Compound; Symmetry; Case; Theory; Remark; Formation energy [eV/atom]
cobalt ruthenium aluminum germanide (Co3Ru3Al5Ge); Cmm2, no. 35; 1 + 1 superlattice; MACE-MPA-0 (machine-learned potential); -; -0.57
Y4PdAuPb2 intermetallic; P-1, no. 2; 2 + 2 superlattice; PET-OMAD-S (machine-learned potential); -; -0.74
zirconium molybdenum tungsten selenide (Zr2MoWSe8); Pm, no. 6; 2 + 2 superlattice; r²SCAN+D3(BJ); -; -0.94
ordered IrSn0.5Ge0.5; Pmma, no. 51; 1 + 1 superlattice; optB88-vdW; doubtful: it includes the strain energy of another functional's geometry; -0.18